Simulation summary

We ran DFT-r2SCAN on orthorhombic Li2CuTaS4 (Pmn21) and found that its first-neighbor distance r(Ta–S) is 2.28 Å, its first-neighbor distance r(Cu–S) is 2.30 Å and its first-neighbor distance r(Li–S) is 2.44 Å.